half-Heusler NbCoSb: theory against experiment

Density. Calculations give 8.53 g/cm³ with DFT-PBE, 8.853 g/cm³ with DFT-PBEsol, 8.64 g/cm³ with DFT-r2SCAN and 8.71 g/cm³ with r²SCAN+rVV10. Experiment gives 8.844 g/cm³ (half-Heusler, polycrystal, from lattice constant, hot pressed at 900 C, X-ray density), 8.853 g/cm³ (half-Heusler, polycrystal, from lattice constant, hot pressed at 1000 C, X-ray density) and 8.866 g/cm³ (half-Heusler, polycrystal, from lattice constant, hot pressed at 1100 C, X-ray density).

Lattice constant a. Calculations give 5.94 Å with DFT-r2SCAN, 5.973 Å with DFT-PBE and 5.899 Å with DFT-PBEsol. In the lab it is 5.897 Å (half-Heusler, JCPDS reference card, X-ray diffraction), 5.901 Å (half-Heusler, polycrystal, hot pressed at 900 C, trace Nb3Sb, X-ray diffraction) and 5.896 Å (half-Heusler, polycrystal, hot pressed at 1100 C, trace Nb3Sb, X-ray diffraction).